Within r²SCAN+U+rVV10 shifted to the HSE06 gap, NiCl2F2 (space group P4/mbm) is found to have an ordinary index n_o at 589 nm (E ⊥ c) of 1.91 and a n_c(589 nm) of 1.58.